| Formula | System | Theory | Remark | Result |
|---|---|---|---|---|
| dried amorphous SiO2, with strained, exposed Si and 1.4 free OH per nm² | surface Si atom (bonded to 4 O, and to O of the adsorbate; 1.0 Å below the adsorbate-free surface's top heavy atom) beside intact adsorbed H2O2, coverage 0.69 per nm² | PBEsol ΔSCF on r2SCAN+rVV10 geometries | its lab check passed, but had no case like this; one small patch, and a learned potential made the glass; the surface is metastable, as it has a lower form | core-level Si 2p3/2 binding energy (from the vacuum level of the adsorbate-free surface, calibrated to one measured line) 109.23 eV; core-level Si 2p3/2 binding-energy shift (relative to the substrate's own line) 0.66 eV |
| pristine NiSi(010) in the Pnma setting with b as the smallest lattice parameter | surface Si atom (bonded to 4 Ni and Si, and to F of the adsorbate; 0.1 Å above the adsorbate-free surface's top heavy atom) beside reacted SiMe3F (split into C3H9Si (on Si) and F (on Si)), adsorbed at an areal density of 0.89/nm² | r2SCAN ΔSCF on r2SCAN+rVV10 geometries | its lab check passed, but had no case like this; the thin slab distorts; the surface is metastable, as it has a lower form; other products may be lower | core-level Si 2p3/2 binding energy (from the Fermi level, calibrated to one measured line) 100.07 eV; core-level Si 2p3/2 binding-energy shift (relative to the substrate's own line) 0.50 eV; initial-state part of the Si 2p3/2 shift (relative to the substrate's own line) 0.23 eV; final-state (screening) part of the Si 2p3/2 shift (relative to the substrate's own line) 0.27 eV |
| H-covered Si(100)-p(2×1) with all dimers doubly occupied (one H per dimer Si) | surface Si atom (bonded to 3 Si, and to N of the adsorbate; level with the adsorbate-free surface's top heavy atom) beside the adsorbed product of the step Si-H* + Hf(NEtMe)4 → Si-NEtMe* + HfH(NEtMe)3, adsorbed at an areal density of 0.85/nm² | HSE06 ΔSCF on r2SCAN+rVV10 geometries | the product may have lower forms | core-level Si 2p3/2 binding energy (from the vacuum level of the adsorbate-free surface, calibrated to one measured line) 104.44 eV; core-level Si 2p3/2 binding-energy shift (relative to the substrate's own line) 0.53 eV |
| adsorbate-free CoSi2(111) cut to expose an intact Si-Co-Si sandwich layer | Si atom (in SiH2; bonded to 2 H, and to Co and 2 Si of the surface) of reacted SiH2I2 (split into SiH2 (on Co and Si) and 2 × I (on Co and Si)), adsorbed at an areal density of 0.91/nm² | PBEsol ΔSCF on r2SCAN+rVV10 geometries | its lab check passed, but had no case like this; other products may be lower | core-level Si 2p3/2 binding energy (from the Fermi level, calibrated to one measured line) 99.55 eV; core-level Si 2p3/2 binding-energy shift (relative to the substrate's own line) -0.03 eV |